Simulation summary

When Mo3Os on Ge(111) is calculated with r2SCAN with HSE06 band edges (remark: this method failed its lab check), the electron barrier is 0.62 eV and the hole barrier is 0.03 eV.

We ran r2SCAN with HSE06 band edges on crystalline IrRu on amorphous Al2O3 with 4.5 O/nm² between them (remark: a learned potential made the glass; doubtful) and found that its hole barrier is 2.679 eV.

When eulytite-type Bi4Ge3O12 (110) covered by tetragonal NbP (103) is calculated with r2SCAN+rVV10 (remark: this method failed a lab check: work of separation), the work of separation is 1.07 J/m².

We ran r2SCAN+rVV10 on rhombohedral TlErS2 (0001) covered by orthorhombic AlInN2 (110) [wurtzite (10-10)] and found that its work of separation is 0.36 J/m², its shortest distance across is 2.96 Å and its interface dipole is 0.17 eV.

When hexagonal CuS (0001) covered by cubic Laves phase ScNi2 (111) is calculated with r2SCAN+rVV10, the work of separation is 3.94 J/m², the shortest distance across is 2.14 Å and the contact potential is 0.03 eV.

When 6H SiC(0001)B on R3m MoS2(0001) is calculated with r2SCAN+rVV10, the work of separation is 0.67 J/m², the shortest distance across is 2.28 Å and the interface dipole is 0.26 eV.

We ran a dielectric-dependent hybrid with spin–orbit coupling on the BaxCa1−xSnO3 (x = 0.5)/CaxPb1−xSnO3 (x = 0.5) interface on a (001) LaInO3 substrate (remark: this method failed a lab check: barrier for electrons) and found that its electron barrier from the first layer into the second is 0.552 eV.

We ran r2SCAN on YB12 on a ZnTe (001) substrate and found that its interface energy is 1.49 J/m².

We ran HSE06 with spin–orbit coupling on the GaAs/AlAs1−xPx (x = 0.4375) interface on a (001) GaAs substrate and found that its electron barrier from the first layer into the second is -0.121 eV, its hole barrier from the first layer into the second is 0.730 eV, its theoretical first layer's gap is 1.304 eV and its theoretical second layer's gap is 1.914 eV.

When orthorhombic CaCl2 (110) covered by tetragonal InPS4 (100) is calculated with r2SCAN+rVV10, the work of separation is 0.44 J/m², the shortest distance across is 2.49 Å and the interface dipole is 0.02 eV.

We ran r2SCAN+rVV10 on Rh (111) bonded to diamond-structured C (001) and found that its spacing is 1.95 Å.

We ran r2SCAN on Sb on the shared Ge/Si sublattice at the interface of CoSi2(001) with Si0.5Ge0.5(001) (2D concentration of 0.81×10¹⁴ atoms per cm²) (remark: a nearly equal site gives another shift; the contact is strongly strained; an idealized interface; this method failed its lab check) and found that its segregation energy (from the interior of Si0.5Ge0.5) is -0.50 eV and its segregation energy (from the interior of CoSi2) is -0.70 eV.

We ran a dielectric-dependent hybrid with spin–orbit coupling on the β-Al0.5In0.25Ga1.25O3/β-Al1.25In0.5Ga0.25O3 interface on a (−201) β-Al1.25In0.5Ga0.25O3 substrate (remark: this method failed a lab check: barrier for holes) and found that its hole barrier from the first layer into the second is 0.072 eV.

When the cubic CdS (110)/cubic Ge (110) interface, coincidence cell 3 is calculated with r2SCAN+rVV10 with HSE06 band edges (remark: this method missed its lab check), the valence offset (film less substrate) is -2.14 eV and the conduction offset (film less substrate) is -0.70 eV. In experiments on the interface of Ge with CdS, the valence band offset is 1.72 eV (in size, average of several experiments, no intralayer) and the conduction band offset is 0 eV (in size, amorphous Ge on cleaved CdS, photoemission).

When the tetragonal InGaAs2 (001) [zincblende (100)]/orthorhombic PbZrO3 (001) interface is calculated with r2SCAN+rVV10 with HSE06 band edges, the valence offset (film less substrate) is 1.87 eV and the conduction offset (film less substrate) is -1.11 eV.

We ran r2SCAN with HSE06 band edges on TiRu on a BeTe (110) substrate (remark: this method failed its lab check) and found that its electron barrier is 1.70 eV and its hole barrier is 0.71 eV.